Calculated properties

Calculations on the reaction C2F3O2* + H2 → CF3COOH + H* at a full inhibitor layer of CF3COOH (bound by CF3COOH + OH* → C2O2F3* + H2O; 3.4 per nm²) on amorphous SiO2 with 4.1 OH/nm² (1.45 nm² slab cell, gas phase at 10 Pa) with transition-state theory on ωB97M-V//r2SCAN+rVV10 (remark: r2SCAN+rVV10 missed its lab check on layers' densities and losses; one patch of a glass that a learned potential made; the loss may only thin the layer; the slab has a lower form) yield a log10 of the net turnover frequency in s⁻¹ at 150 °C, neglecting competing reactions of -22.6, a log10 of the net turnover frequency in s⁻¹ at 250 °C, neglecting competing reactions of -17.9, a log10 of the net turnover frequency in s⁻¹ at 350 °C, neglecting competing reactions of -14.7 and a log10 of the net turnover frequency in s⁻¹ at 450 °C, neglecting competing reactions of -12.4.